Computed values

crystal; case; method; remark; thermochemical onset at 0 K [eV]
gas-phase ion-pair formation e⁻ + ReO3(OMe) → ReO2(OMe)⁺ + O⁻ + e⁻; -; CCSD(T)//ωB97X-D3(BJ); "not checked against measurements; some of this molecule's thresholds have a large triples correction"; 13.47
gas-phase dissociative ionization e⁻ + InMe(NHMe) → In(NHMe) + CH3⁺ + 2 e⁻; -; PBE0-D3(BJ)//ωB97X-D3(BJ); not checked against measurements; 10.83
the gas-phase dissociative electron attachment e⁻ + In(OH)2 → In(OH)⁻ + OH; -; ωB97M-V//ωB97X-D3(BJ); not checked against measurements; 1.68
loss of F⁻ from AlF(OH) on gas-phase electron attachment to leave neutral Al(OH); -; PBE0-D3(BJ)//ωB97X-D3(BJ); not checked against measurements; 1.38
gas-phase dissociative ionization e⁻ + Cu(acac)(N2) → Cu(acac)⁺ + N2 + 2 e⁻; acac: acetylacetonato; B2GP-PLYP-D3(BJ)//ωB97X-D3(BJ); "not checked against measurements; the double hybrid and the other functionals disagree"; 9.25
gas-phase dissociative electron attachment e⁻ + α-terpinene → C9H13 (SMILES C[CH]C1=CC=C(C)CC1) + CH3⁻; parent molecule: 1-isopropyl-4-methyl-1,3-cyclohexadiene; CCSD(T)//ωB97X-D3(BJ); not checked against measurements; 2.84
the gas-phase dissociative ionization e⁻ + hmds → (CH3)2SiNSi(CH3)3 + CH3⁺ + 2 e⁻; parent molecule: bis(trimethylsilyl)aminyl radical; r2SCAN-D4//ωB97X-D3(BJ); not checked against measurements; 11.73
gas-phase dissociative electron attachment e⁻ + RuMe → Ru⁻ + CH3; -; B2GP-PLYP-D3(BJ)//ωB97X-D3(BJ); "not checked against measurements; an atom's spin-orbit lowering may be too small"; 1.36
electron-induced dipolar dissociation of gaseous TaF2Cl2 into F⁻ and TaFCl2⁺; -; PBE0-D3(BJ)//ωB97X-D3(BJ); not checked against measurements; 10.27
Mo⁺ + O⁻ ion-pair channel in gas-phase electron–MoO collisions; -; ωB97M-V//ωB97X-D3(BJ); "not checked against measurements; unsure, as CCSD(T) disagrees"; 10.61
reaction ReF3(g) + e⁻ → ReF2⁺(g) + F(g) + 2e⁻; -; ωB97M-V//ωB97X-D3(BJ); not checked against measurements; 13.91
the gas-phase dissociative ionization e⁻ + Te(CF3)Cl → Te(CF3)⁺ + Cl + 2 e⁻; -; B2GP-PLYP-D3(BJ)//ωB97X-D3(BJ); not checked against measurements; 11.69
polar dissociation of an isolated Bi(SiH3)2 molecule to Bi(SiH3)⁺ and SiH3⁻ by electron impact; -; ωB97M-V//ωB97X-D3(BJ); not checked against measurements; 8.11
gas-phase electron-impact dissociative ionization RuH2Cl + e⁻ → Cl⁺ + RuH2 + 2e⁻; -; ωB97M-V//ωB97X-D3(BJ); "not checked against measurements; a species has a lower, rearranged form"; 16.39
the gas-phase dissociative electron attachment e⁻ + MoCl(NCMe) → Mo(NCMe)⁻ + Cl; NCMe: acetonitrile; B2GP-PLYP-D3(BJ)//ωB97X-D3(BJ); "not checked against measurements; a ground state's spin is unsure"; 3.98
the gas-phase dissociative ionization e⁻ + Mo(C2H4)(CO)4 → Mo(CO)4 + C2H4⁺ + 2 e⁻; -; ωB97M-V//ωB97X-D3(BJ); not checked against measurements; 11.52
gas-phase dissociative electron attachment e⁻ + Ta(NtBu)(NEt2) → Ta(NtBu)⁻ + NEt2; -; PBE0-D3(BJ)//ωB97X-D3(BJ); not checked against measurements; 3.15
reaction ZnH2(g) + e⁻ → ZnH⁺(g) + H(g) + 2e⁻; -; B2GP-PLYP-D3(BJ)//ωB97X-D3(BJ); not checked against measurements; 11.12
gas-phase DEA pathway of Ru(CO)2(NH3) with Ru(CO)(NH3)⁻ as the ionic fragment and CO as the neutral fragment; -; ωB97M-V//ωB97X-D3(BJ); not checked against measurements; 1.12
gas-phase dissociative ionization e⁻ + GaH2(SiMe3) → GaH(SiMe3) + H⁺ + 2 e⁻; -; ωB97M-V//ωB97X-D3(BJ); not checked against measurements; 16.75
the gas-phase dissociative ionization e⁻ + ReF2 → ReF⁺ + F + 2 e⁻; -; PBE0-D3(BJ)//ωB97X-D3(BJ); not checked against measurements; 13.51
the gas-phase dissociative electron attachment e⁻ + ScCl2(SMe) → ScCl(SMe) + Cl⁻; -; PBE0-D3(BJ)//ωB97X-D3(BJ); not checked against measurements; 1.77
gas-phase dissociative ionization e⁻ + GaMe2(OtBu) → GaMe2⁺ + OtBu + 2 e⁻; -; r2SCAN-D4//ωB97X-D3(BJ); not checked against measurements; 9.92
gas-phase dissociative ionization e⁻ + Mo(NtBu)2H2 → Mo(NtBu)H2⁺ + NtBu + 2 e⁻; -; B2GP-PLYP-D3(BJ)//ωB97X-D3(BJ); "not checked against measurements; the double hybrid and the other functionals disagree; spin-contaminated"; 12.35
EI fragmentation W(C2H4)(CO)5 + e⁻ → [CO]⁺ + W(C2H4)(CO)4 + 2e⁻ (gas phase); -; ωB97M-V//ωB97X-D3(BJ); not checked against measurements; 15.75
gas-phase dissociative electron attachment e⁻ + PH2(tBu) → PH(tBu) + H⁻; -; CCSD(T)//ωB97X-D3(BJ); not checked against measurements; 2.73
gas-phase dissociative electron attachment e⁻ + cyclohexanone → C6H9O (SMILES O=C1[CH]CCCC1) + H⁻; -; ωB97M-V//ωB97X-D3(BJ); not checked against measurements; 3.06
gas-phase electron-impact dissociative ionization IrFCl2 + e⁻ → Cl⁺ + IrFCl + 2e⁻; -; B2GP-PLYP-D3(BJ)//ωB97X-D3(BJ); not checked against measurements; 15.39
dissociative electron attachment to gas-phase SiCl2I yielding SiClI⁻ + Cl; -; ωB97M-V//ωB97X-D3(BJ); not checked against measurements; 1.38
electron-induced dipolar dissociation of gaseous IrOF3 into F⁻ and IrOF2⁺; -; r2SCAN-D4//ωB97X-D3(BJ); not checked against measurements; 10.23
gas-phase DEA pathway of MoF(NH2) with MoF⁻ as the ionic fragment and NH2 as the neutral fragment; -; CCSD(T)//ωB97X-D3(BJ); "not checked against measurements; a ground state's spin is unsure"; 2.62
gas-phase dissociative electron attachment e⁻ + MoO(acac) → MoO + acac⁻; acac: acetylacetonato; ωB97M-V//ωB97X-D3(BJ); "not checked against measurements; a ground state's spin is unsure"; 2.39